First-principles data

cyclo[C(CH$_2$)CHCHCHCH]* + * → cyclo[C(CH$_2$)CCHCHCH]* + H* on Al$_3$Sc(111) (Al/Sc-terminated)
functional: harmonic transition-state theory on optB88-vdW//rev-vdW-DF2
remark: the same calculation in rev-vdW-DF2 missed its lab check on barriers
base-10 logarithm of the forward reaction rate constant in s⁻¹ at 200 °C: -1.7
base-10 logarithm of the forward reaction rate constant in s⁻¹ at 300 °C: 0.9
base-10 logarithm of the forward reaction rate constant in s⁻¹ at 400 °C: 2.7
log10(k$_{rev}$/s⁻¹) at 300 °C, per site at unit coverages: 0.7
log10 γ at 300 °C, γ = reaction probability per gas-surface collision: 0.0